Computed values

Task: estimate the PET-OMat-S (machine-learned potential) result for ordered In0.5Al0.5P0.5Sb0.5 [P3m1, No. 156] (remark: without LO-TO splitting).
Answer: highest optical phonon frequency at Γ 325 cm^-1